DFT results

Compound  Space group  Functional  Result
monoclinic Y3Te2Se  C2/m, No. 12  r2SCAN+rVV10  field gradient Vzz (Se) -0.74 ×10²¹ V/m²; field gradient's asymmetry (Se) 0.37
monoclinic strontium palladium antimonide (Sr3Pd2Sb4)  C2/m, No. 12  r2SCAN+rVV10  field gradient Vzz (Pd) 3.52 ×10²¹ V/m²; field gradient's asymmetry (Pd) 0.27; quadrupole coupling size (Pd) 56.1 MHz; highest NQR line (Pd) 16.6 MHz
hexagonal tin(II) bromide  P63/m, No. 176  r2SCAN+rVV10  field gradient Vzz (Sn) -5.59 ×10²¹ V/m²; field gradient's asymmetry (Sn) 0.87
triclinic barium hafnium oxide (BaHf15O31)  P1, No. 1  DFT (r2SCAN)  field gradient Vzz (Ba) 32.1 ×10²¹ V/m²; field gradient's asymmetry (Ba) 0.77; quadrupole coupling size (Ba) 183 MHz; highest NQR line (Ba) 100 MHz
tetragonal lanthanum rhodium platinum phosphide (LaRhPtP2)  P4/nmm, No. 129  DFT (r2SCAN)  field gradient Vzz (La) -0.29 ×10²¹ V/m²; field gradient's asymmetry (La) 0.00; quadrupole coupling size (La) 1.44 MHz; highest NQR line (La) 0.308 MHz; field gradient Vzz (Rh) -7.52 ×10²¹ V/m²; field gradient's asymmetry (Rh) 0.00
tetragonal zirconium platinum antimonide (ZrPt9Sb2)  P4/mmm, No. 123  DFT (r2SCAN)  field gradient Vzz (Zr) -0.43 ×10²¹ V/m²; field gradient's asymmetry (Zr) 0.00; quadrupole coupling size (Zr) 1.83 MHz; highest NQR line (Zr) 0.550 MHz; field gradient Vzz (Sb) -1.70 ×10²¹ V/m²; field gradient's asymmetry (Sb) 0.00
rhombohedral potassium cerium protactinium sulfide (K3Ce3PaS8)  R-3m, No. 166  r2SCAN+rVV10  field gradient Vzz (K) -1.33 ×10²¹ V/m²; field gradient's asymmetry (K) 0.06; quadrupole coupling size (K) 1.94 MHz; highest NQR line (K) 0.969 MHz
tetragonal Fr2PdI2Cl4  I4/mmm, No. 139  r2SCAN+rVV10  field gradient Vzz (Fr) 9.21 ×10²¹ V/m²; field gradient's asymmetry (Fr) 0.00; field gradient Vzz (I) 123 ×10²¹ V/m²; field gradient's asymmetry (I) 0.00; quadrupole coupling size (I) 2050 MHz; highest NQR line (I) 615 MHz
hexagonal Ba-Pt-Ga compound BaPt2Ga  P63/mmc, No. 194  DFT (r2SCAN)  field gradient Vzz (Ba) -17.4 ×10²¹ V/m²; field gradient's asymmetry (Ba) 0.00; quadrupole coupling size (Ba) 99.1 MHz; highest NQR line (Ba) 49.6 MHz; field gradient Vzz (Ga) 9.97 ×10²¹ V/m²; field gradient's asymmetry (Ga) 0.00
orthorhombic barium iron selenide (Ba2FeSe3)  Pnma, No. 62  r2SCAN+rVV10  field gradient Vzz (Fe) -13.9 ×10²¹ V/m²; field gradient's asymmetry (Fe) 0.06
monoclinic La3BiPO  P21/m, No. 11  r2SCAN+rVV10  field gradient Vzz (Bi) 17.5 ×10²¹ V/m²; field gradient's asymmetry (Bi) 0.07; quadrupole coupling size (Bi) 179 MHz; highest NQR line (Bi) 29.8 MHz; field gradient Vzz (P) 0.71 ×10²¹ V/m²; field gradient's asymmetry (P) 0.70
cubic barium bismuth nitride (Ba3BiN)  Pm-3m, No. 221  r2SCAN+rVV10  field gradient Vzz (Ba) -32.2 ×10²¹ V/m²; field gradient's asymmetry (Ba) 0.00; quadrupole coupling size (Ba) 184 MHz; highest NQR line (Ba) 91.8 MHz; field gradient Vzz (Bi) 0.00 ×10²¹ V/m²; field gradient Vzz (N) 0.00 ×10²¹ V/m²
trigonal manganese chromium oxide (Mn2CrO6)  P-31m, No. 162  r2SCAN+U  field gradient Vzz (Mn) 0.20 ×10²¹ V/m²; field gradient's asymmetry (Mn) 0.00; quadrupole coupling size (Mn) 1.61 MHz; highest NQR line (Mn) 0.483 MHz; field gradient Vzz (Cr) 2.29 ×10²¹ V/m²; field gradient's asymmetry (Cr) 0.00
trigonal strontium indium molybdenum fluoride (SrInMoF6)  P-31c, No. 163  r2SCAN+U  field gradient Vzz (Sr) 8.08 ×10²¹ V/m²; field gradient's asymmetry (Sr) 0.00; quadrupole coupling size (Sr) 59.6 MHz; highest NQR line (Sr) 9.94 MHz; field gradient Vzz (In) 1.28 ×10²¹ V/m²; field gradient's asymmetry (In) 0.00
hexagonal Rb-Ra-Bi compound RbRaBi  P63/mmc, No. 194  r2SCAN+rVV10  field gradient Vzz (Rb) 3.96 ×10²¹ V/m²; field gradient's asymmetry (Rb) 0.00; quadrupole coupling size (Rb) 12.8 MHz; highest NQR line (Rb) 6.39 MHz; field gradient Vzz (Ra) -9.90 ×10²¹ V/m²; field gradient's asymmetry (Ra) 0.00
tetragonal Ba3Dy2O5Cl2  I4/mmm, No. 139  DFT (r2SCAN)  field gradient Vzz (Cl) 1.01 ×10²¹ V/m²; field gradient's asymmetry (Cl) 0.00; quadrupole coupling size (Cl) 2.00 MHz; highest NQR line (Cl) 1.00 MHz
triclinic MgMn5Cr(PO4)6  P1, No. 1  r2SCAN+U  field gradient Vzz (Mg) 1.50 ×10²¹ V/m²; field gradient's asymmetry (Mg) 0.09; quadrupole coupling size (Mg) 7.21 MHz; highest NQR line (Mg) 2.16 MHz; field gradient Vzz (Cr) -5.94 ×10²¹ V/m²; field gradient's asymmetry (Cr) 0.83
BaMgZn2Si2  P-3m1  DFT (r2SCAN)  field gradient Vzz (Ba) -4.53 ×10²¹ V/m²; field gradient's asymmetry (Ba) 0.00; quadrupole coupling size (Ba) 25.9 MHz; highest NQR line (Ba) 12.9 MHz; field gradient Vzz (Mg) 0.08 ×10²¹ V/m²; field gradient's asymmetry (Mg) 0.00
triclinic barium nickel uranium sulfide (BaNiUS4)  P-1, No. 2  DFT (r2SCAN)  field gradient Vzz (Ba) -8.81 ×10²¹ V/m²; field gradient's asymmetry (Ba) 0.27; quadrupole coupling size (Ba) 50.3 MHz; highest NQR line (Ba) 25.5 MHz; field gradient Vzz (Ni) -5.59 ×10²¹ V/m²; field gradient's asymmetry (Ni) 0.68
MnZn2  P-62m  DFT (r2SCAN)  field gradient Vzz (Mn) -2.78 ×10²¹ V/m²; field gradient's asymmetry (Mn) 0.10; quadrupole coupling size (Mn) 22.2 MHz; highest NQR line (Mn) 6.65 MHz
Cs2KNiBr6  P-3m1  r2SCAN+U+rVV10  field gradient Vzz (Br) 31.9 ×10²¹ V/m²; field gradient's asymmetry (Br) 0.02; quadrupole coupling size (Br) 238 MHz; highest NQR line (Br) 119 MHz
tetragonal V-Cr-Ir compound VCr3Ir4  I4/mmm, No. 139  DFT (r2SCAN)  field gradient Vzz (V) -1.11 ×10²¹ V/m²; field gradient's asymmetry (V) 0.00; quadrupole coupling size (V) 1.39 MHz; highest NQR line (V) 0.299 MHz
Na3La9O3(BO3)8  P-62m  DFT (r2SCAN)  field gradient Vzz (Na) -0.73 ×10²¹ V/m²; field gradient's asymmetry (Na) 0.70; quadrupole coupling size (Na) 1.83 MHz; highest NQR line (Na) 0.985 MHz
orthorhombic potassium sodium tin fluoride (KNaSnF6)  Pna21, No. 33  DFT (r2SCAN)  field gradient Vzz (K) -0.99 ×10²¹ V/m²; field gradient's asymmetry (K) 0.90; quadrupole coupling size (K) 1.45 MHz; highest NQR line (K) 0.814 MHz; field gradient Vzz (Na) 0.29 ×10²¹ V/m²; field gradient's asymmetry (Na) 0.37